DFT results

With PBE0-D3(BJ)//ωB97X-D3(BJ), we obtain for the gas-phase dissociation EtOH → CH3CHOH + H (parent molecule: ethanol) (remark: not checked against measurements) a bond cleavage energy at 0 K of 3.81 eV. Calculations on the gas-phase dissociation SiI(NMe2) → Si(NMe2) + I with r²SCAN-D4//ωB97X-D3(BJ) (remark: not checked against measurements) yield a bond cleavage energy at 0 K of 2.99 eV. Calculations on the gas-phase dissociation InMeCl → InMe + Cl with B2GP-PLYP-D3(BJ)//ωB97X-D3(BJ) (remark: not checked against measurements) yield a bond cleavage energy at 0 K of 2.71 eV. With ωB97M-V//ωB97X-D3(BJ), we obtain for the vapor-phase elimination of atomic F from WF<sub>4</sub> to give WF<sub>3</sub> (remark: not checked against measurements; a ground state's spin is unsure) a bond cleavage energy at 0 K of 5.51 eV.